formula	system	functional	remark	result
bare W(110) surface	surface W atom (bonded to 10 W, and to Cl and Mo of the adsorbate; 0.1 Å above the adsorbate-free surface's top heavy atom; one of 2 alike) beside reacted MoCl5 (split into Cl2Mo (on W) and 3 × Cl (on W)), surface coverage 0.88 nm⁻²	RPBE ΔSCF on r2SCAN+rVV10 geometries	its lab check passed, but had no case like this; other products may be lower	binding energy of the W 4f7/2 photoemission line (zero at the Fermi level, calibrated using one measured line) 31.38 eV; W 4f7/2 chemical shift referenced to the substrate's own W 4f7/2 line -0.01 eV
monoclinic HfO2(010) between W(110) electrodes	W atom (bonded to 10 W at 2.64 to 3.26 Å and 2 Hf at 3.27 to 3.60 Å; in the electrode's outer plane) in a stack	r2SCAN ΔSCF	atoms' shifts narrowly missed their lab check; one small model of the interface	tungsten 4f7/2 photoelectron binding energy Eb below the Fermi level, calibrated to one experimental reference line 31.02 eV; W 4f chemical shift from the mean binding energy in the electrode interior -0.01 eV